Computed values

ZnWO4 (P2/c), P_Zn, 1/8 substitution; PBEsol; net spin moment of the cell: 1 μB
Ga5Al2As5Sb2 (Cm), V_Sb× (next to 3 Al and 1 Ga), 42-atom supercell; PBEsol (remark: doubtful: the moment doesn't fit the electron count, so bands are partly filled on this k-mesh); net spin moment of the cell: 0.811 μB; largest spin moment on one atom: 0.075 μB
Hf2TiSiO8 (I-4m2), Bi substituting for Ti, 1 in 4; AM05; net spin moment of the cell: 0.999 μB; largest spin moment on one atom: 0.269 μB
Co4PdNi (P-6m2), V_Pd×, 54-atom supercell; PBEsol (remark: doubtful); net spin moment of the cell: 68.43 μB
Hf3PtSe8 (C2/m), V_Se× (site 3 of 4), 36-atom supercell; r2SCAN+D3(BJ) (remark: doubtful); net spin moment of the cell: 0.222 μB; largest spin moment on one atom: 0.085 μB
RbAg3Se2 (P-3m1), Cl substituting for Se, 1 in 12; LDA; net spin moment of the cell: 1 μB; largest spin moment on one atom: 0.161 μB
InAl2As3 (P3m1), V_Al× (site 4 of 4), 36-atom supercell; PBEsol (remark: doubtful: the moment doesn't fit the electron count, so bands are partly filled on this k-mesh); net spin moment of the cell: 0.625 μB; largest spin moment on one atom: 0.037 μB
K2AsHF6 (P1), V_F× (site 4 of 6), 30-atom supercell; PBEsol; net spin moment of the cell: 1 μB; largest spin moment on one atom: 0.158 μB
VTaO4 (P2/c), O_i×, 24-atom supercell; r2SCAN; net spin moment of the cell: 6 μB; largest spin moment on one atom: 1.531 μB
trirutile-type MgTa2O6, Cu_Mg, 1/4 substitution; r2SCAN; net spin moment of the cell: 1 μB; largest spin moment on one atom: 0.714 μB
HgO (P3_221), Co_Hg, x_Co = 16.7%; PBEsol+SOC; net spin moment of the cell: 3.025 μB; largest spin moment on one atom: 2.497 μB; largest orbital moment on one atom, in size: 0.129 μB
Cs2LiMnH6 (P-3m1), O_H, x_O = 16.7%; PBEsol+U; net spin moment of the cell: 3 μB; largest spin moment on one atom: 2.287 μB
NaRaIrH6 (F-43m), Ir_Na×, 36-atom supercell; TASK; net spin moment of the cell: 1.997 μB; largest spin moment on one atom: 1.879 μB
InAl3P2As2 (P-4m2), V_Al× (next to 4 P), 32-atom supercell; r2SCAN (remark: doubtful); net spin moment of the cell: 0.155 μB; largest spin moment on one atom: 0.027 μB
BSiPN4 (R3), V_P×, 49-atom supercell; PBEsol; net spin moment of the cell: 1 μB; largest spin moment on one atom: 0.157 μB
Sb2Se2Te (R3m), Fe_Sb (next to 3 Se and 3 Te), 1/14 substitution; r2SCAN; net spin moment of the cell: 5 μB; largest spin moment on one atom: 3.701 μB